Q: What does DFT-LDA give for the monoclinic P21/c phase of Hf$_{0.5}$Zr$_{0.5}$O$_{2}$ with 1.56% uncompensated vacancies on the O sublattice (epitaxially strained to the (111) plane of the polar phase at 0% biaxial strain, in its own lowest-energy orientation, single Hf$_{16}$Zr$_{16}$O$_{63}$ SQS) (remark: not checked against measurements; the monoclinic phase is strongly distorted)?
A: The pseudocubic short-axis length is 5.027 angstrom, the median of the three pseudocubic lattice parameters is 5.140 angstrom and the length of the longest pseudocubic cell edge is 5.332 angstrom.

Task: estimate the r2SCAN+rVV10 result for the (10-10) surface of α (corundum, R-3c) Al2O3 (bare, lowest termination found) (remark: not checked against measurements).
Answer: surface energy 2.66 J/m²

Task: estimate the HISS + one-dimensional multiphonon theory with HSE06 coupling result for carbon in an interstitial position (C$_\text{i}$) in beta-N$_{4}$Si$_{3}$ [P6$_{3}$/m, No. 176] (N↑ − N↓ equivalent to 1 μB at q = -1 and 0 μB at q = -2, higher-lying local minimum at q = -2) (remark: one vibration describes it poorly; from an extrapolated curve; other routes probably dominate; depends on where the coupling is taken; such values missed their lab check badly, and real capture can be far faster).
Answer: direct multiphonon-emission cross section for valence-band hole capture at 300 K, q = -2 3.3e-24 cm²

Q: What does rev-vdW-DF2 give for adsorbed SiCl$_{3}$CH$_{3}$ on silicon-terminated MoSi$_{2}$(10$\bar{1}$1) (hexagonal polymorph) (remark: this method missed its lab check)?
A: The binding energy to the surface (negative if bound) is -0.47 eV and the energy of formation from CH$_{4}$(g), SiH$_{4}$(g), HCl(g) and H$_{2}$(g) is -2.85 eV.

Q: What does r2SCAN ΔSCF on r2SCAN+rVV10 geometries give for a Si atom (bonded to 3 C and Cl) of intact adsorbed SiMe3Cl on Ru(0001), with a quarter layer of O in hcp hollows (2×2) (coverage 0.99 per nm²) (remark: not checked against measurements; at best metastable, as a reacted form is lower)?
A: The work-function-corrected Si 2p3/2 BE shift (adsorbate-free surface Φ added) relative to Si bonded to 3 C and Cl in gas-phase TMSCl is -0.49 eV, the initial-state part of the Si 2p3/2 shift (relative to Si bonded to 3 C and Cl in gaseous SiMe3Cl, after adding the adsorbate-free surface's work function) is 1.28 eV and the final-state (screening) part of the Si 2p3/2 shift (relative to Si bonded to 3 C and Cl in gaseous SiMe3Cl, after adding the adsorbate-free surface's work function) is -1.77 eV.

Task: estimate the r2SCAN+rVV10 result for the reaction Ge2H6 → GeH2(GeH3)* + H* on bare Si0.5Ge0.5(100), with buckled dimers (p(2×2)) (1.22 nm² cell) (remark: one random arrangement of the alloy).
Answer: Ge-Ge separation at the saddle point (bond formed in the reaction) 3.11 angstrom, H–Si separation at the saddle point for the bond that forms 1.81 angstrom, Ge–H separation at the saddle point for the bond that breaks 1.68 angstrom, lower bound on the imaginary frequency of the transition state 78 1/cm and ZPE correction to the transition-state energy, relative to the separated reactants -0.05 eV

Task: estimate the r²SCAN result for an O atom (neighbours Ga at 1.89 Å (which has 5 O), Ga at 1.89 Å (4 O), Ga at 1.94 Å (4 O); 2.77 Å from the defect) at an O vacancy (charge +1; the missing O was bonded to 3 Ga; nearest metals Ga at 1.7 Å, Ga at 2.1 Å, Ga at 2.4 Å, Ga at 2.6 Å and Ga at 3.3 Å) in amorphous Ga2O3 (remark: not checked against measurements; a learned potential made the glass; this form is never the stable one in HSE06).
Answer: one-third of the trace of the ¹⁷O hyperfine tensor -73.2 MHz, ¹⁷O hyperfine tensor eigenvalue closest to zero -62.2 MHz, intermediate-magnitude principal value of the ¹⁷O hyperfine tensor -62.6 MHz and largest-magnitude principal component of the oxygen-17 hyperfine interaction -94.7 MHz

Q: What does HSE give for phosphorus replacing nitrogen (PN) in InN?
A: The closest phosphorus–indium distance, charge state 0 is 2.43 angstrom and the P displacement from the ideal lattice site, charge state 0 is 0.05 angstrom.